DFT results

We ran HSE06 on r2SCAN geometries on an In atom (bonded to 5 O; 3.23 Å from the defect) at interstitial H (charge -1; as a hydroxyl; nearest metals Ga at 2.4 Å, Ga at 2.4 Å, Ga at 2.6 Å, In at 2.9 Å and In at 3.1 Å) in a-In-Ga-O (cation ratio In:Ga = 1:1) (remark: such values missed their lab check, which had only other elements; a learned potential made the glass; it may ionize in a larger cell; metals trap two of the electrons, and in HSE06 such forms are almost never as stable as charge +1; includes a lasting rearrangement of the glass) and found that its ¹¹⁵In quadrupolar coupling constant C_Q is -266 MHz.
When the gas-phase reaction SiH3(OPh) → SiH2 + phenol is calculated with ωB97M-V//PBE0-D3(BJ) (remark: not checked against measurements), the ΔH‡ (298 K), one step is 324.2 kJ mol⁻¹, the Gibbs activation energy of the one-step reaction at 298 K and 1 bar is 322 kJ mol⁻¹, the Gibbs activation energy of the one-step reaction at 500 K and 1 bar is 320 kJ mol⁻¹ and the Gibbs activation energy of the one-step reaction at 700 K and 1 bar is 318 kJ mol⁻¹.
When gaseous CH3OO (name: methylperoxyl radical) is calculated with ωB97M-V//ωB97X-D3(BJ) (remark: not checked against measurements), the first vertical ionization energy is 10.60 eV, the vertical EA is 0.52 eV and the vertical detachment energy (VDE) of the anion is 1.44 eV.
When interstitial O2 in an amorphous In–Ga–Zn oxide with atomic ratio In:Ga:Zn = 1:3:6 (at a site beside a void where it rests at charge 0 as a triplet O2 molecule, with O bonded to no metal, and O bonded to no metal) is calculated with HSE06 (remark: a learned potential made the glass; not checked against measurements, and a related check on crystals missed; one site in one model), the Ec − ε(0/-) is 1.11 eV.
We ran r2SCAN+rVV10 on the reaction [C5H4N]* + Ru(EtCp)2 → EtCp* + [C5H4N]Ru(EtCp)* (Ru(EtCp)2 = bis(ethylcyclopentadienyl)ruthenium) at a full inhibitor layer of pyridine (bound by pyridine → C5H4N* + ½ H2; 4.7 per nm²) on bare Cu(111) slab (1.48 nm² cell) (remark: not checked against measurements; from a constrained structure, not a true saddle) and found that its TS energy relative to separated reactants is 6.29 eV and its activation energy Ea referenced to the adsorbed state is 6.92 eV.
We ran r2SCAN on substitutional N on the O site next to substitutional Al on the Hf site in baddeleyite-type hafnium oxide (charge +3, at a 3-fold site of O, C1 symmetry, local vibrational mode: the highest of 2, mainly a stretch of O-N) (remark: its lab check passed, but had no case like this) and found that its harmonic ¹⁴N → ¹⁵N isotope shift for the defect N atom is -23.6 cm-1 and its change in harmonic vibrational frequency on ¹⁸O labelling of one ¹⁶O lying 1.30 Å from the N of the defect is -25.7 cm-1.
When melonite (nickel ditelluride) is calculated with RPBE + Boltzmann transport with electron-phonon scattering (remark: the same calculation in r2SCAN missed its lab check; without dispersion, so weakly bound layers or chains may lie too far apart), the electron-phonon resistivity at 295 K along [100] is 27.1 μΩ·cm, the ρph along the c axis at 295 K is 32.2 μΩ·cm, the phonon-limited electrical resistivity at 295 K from the direction-averaged conductivity is 28.6 μΩ·cm and the electron mean free path λ at 295 K, from the ρλ product and the phonon-limited resistivity is 5.28 nm.
We ran ωB97X-D3(BJ) on gaseous Mo(CO)2(NH3) (name: amminedicarbonylmolybdenum) (remark: a ground state's spin is unsure) and found that its ZPE is 1.503 eV.
We ran PBE0-D3(BJ)/SMD//B3LYP-D4 on Si-N bond breaking by acid hydrolysis (H3O⁺ in water, Si3N4 cluster model Si(NHSiH3)(OH)2-NHSiH3) (3 further explicit waters, etchant at 1 mol/L, an alternative to the lowest path found, associative path) (remark: this method missed its lab check; ωB97M-V's Si-N barriers are far below those from measured etch rates) and found that its effective activation Gibbs energy at 25 °C (maximum rise above the lowest preceding minimum, reactants included) is 48.6 kJ mol⁻¹.
When the reaction Mo(Cp)* + O* → Mo(cyclo[CCHCHCHCH])* + OH* on Mo(111) is calculated with RPBE//rev-vdW-DF2, the activation energy relative to the separately adsorbed reactants is 1.33 eV.
When wurtzite GaN with Ca on 12.5% of the cation sites and Si on 12.5% of the cation sites (stress-free, one quasi-random Ga36Ca6Si6N48 cell) is calculated with HSE06 (remark: not checked against measurements), the piezoelectrically stiffened longitudinal sound velocity along the c axis is 7.87 km s⁻¹.
We ran ωB97X-D3(BJ) on the transition state of the gas-phase ligand exchange SiHCl3 + BH3 → SiH2Cl2 + BH2Cl (singlet path) and found that its modulus of the imaginary frequency ω‡ is 198 cm-1, its bond length d_Si–B of the additional bond between the two reacting species is 2.25 angstrom, its order of the additional silicon-boron bond between the two reacting species from Mayer analysis is 0.30 and its net Hirshfeld charge on the first reactant moiety is 0.11 e.